First-principles data

Calculations on Bi2GeO5 (C2/c) with r2SCAN shifted to the HSE06 gap with spin–orbit coupling yield a refractive index at 589 nm in a direction 47° from the a axis of 2.29, a refractive index along the b axis at 589 nm of 2.30 and a refractive index n for 589 nm light polarised at 15° to the c axis of 2.35. With r2SCAN shifted to the HSE06 gap, we obtain for NiAl2S4 (P4122) a RI at 589 nm (polarization ⊥ c) of 2.63 and a refractive index along the c axis at 589 nm of 2.57. Calculations on NaCdVO4 (Cmcm) with r2SCAN shifted to the HSE06 gap yield a refractive index along the a axis at 589 nm of 1.93, a refractive index along the b axis at 589 nm of 2.00 and a refractive index along the c axis at 589 nm of 2.02. With r2SCAN+rVV10 shifted to the HSE06 gap, we obtain for HfP2Se6 (Fdd2) a refractive index along the a axis at 589 nm of 2.63, a refractive index along the b axis at 589 nm of 2.77 and a refractive index along the c axis at 589 nm of 3.01. With r2SCAN shifted to the HSE06 gap, we obtain for Rb2CuF6 (I4/mmm) a RI at 589 nm (polarization ⊥ c) of 1.95 and a refractive index along the c axis at 589 nm of 2.19. With r2SCAN+rVV10 shifted to the HSE06 gap, we obtain for Fr3K2H5 (C2/m) a refractive index at 589 nm in a direction 59° from the a axis of 1.82, a refractive index along the b axis at 589 nm of 1.83 and a refractive index n for 589 nm light polarised at 29° to the c axis of 1.83. With r2SCAN+rVV10 shifted to the HSE06 gap, we obtain for Pr2GeI2 (P-3m1) a RI at 589 nm (polarization ⊥ c) of 1.67 and a refractive index along the c axis at 589 nm of 2.92. With r2SCAN shifted to the HSE06 gap, we obtain for KAmNb4O12 (Amm2) a refractive index along the a axis at 589 nm of 2.25, a refractive index along the b axis at 589 nm of 2.20 and a refractive index along the c axis at 589 nm of 2.18. Calculations on Ta2Pd3S8 (Pbam) with r2SCAN shifted to the HSE06 gap yield a refractive index along the a axis at 589 nm of 4.01, a refractive index along the b axis at 589 nm of 3.83 and a refractive index along the c axis at 589 nm of 4.06. Calculations on LiCaCoF6 (C2/c) with r2SCAN+U shifted to the HSE06 gap yield a refractive index n for 589 nm light polarised at 40° to the c axis of 1.51, a refractive index at 589 nm in a direction 40° from the a axis of 1.53 and a refractive index along the b axis at 589 nm of 1.54. With r2SCAN shifted to the HSE06 gap, we obtain for YCu3(OH)6Cl3 (P-3m1) a RI at 589 nm (polarization ⊥ c) of 1.83 and a refractive index along the c axis at 589 nm of 1.79. Calculations on Cs2Li2CeO4 (C2/m) with r2SCAN shifted to the HSE06 gap yield a refractive index n for 589 nm light polarised almost normal to the a–b plane of 1.88, a refractive index along the b axis at 589 nm of 1.96 and a refractive index at 589 nm in a direction 7° from the a axis of 1.97. With r2SCAN shifted to the HSE06 gap with spin–orbit coupling, we obtain for AuTaF6 (R-3) a RI at 589 nm (polarization ⊥ c) of 1.62 and a refractive index along the c axis at 589 nm of 1.68. With r2SCAN shifted to the HSE06 gap, we obtain for TlCu5V3O13 (P-1) a refractive index n for 589 nm light polarised at 20° to the c axis of 2.28, a refractive index at 589 nm in a direction 19° from the a axis of 2.36 and a n(589 nm) at 16° from the b axis of 2.43. With r2SCAN shifted to the HSE06 gap with spin–orbit coupling, we obtain for Ca4PbPo5 (I4/mmm) a RI at 589 nm (polarization ⊥ c) of 2.18 and a refractive index along the c axis at 589 nm of 3.67. With r2SCAN shifted to the HSE06 gap, we obtain for BaIr4S8 (C2/m) a refractive index n for 589 nm light polarised at 12° to the c axis of 3.79, a refractive index along the b axis at 589 nm of 3.96 and a refractive index at 589 nm in a direction 50° from the a axis of 3.98.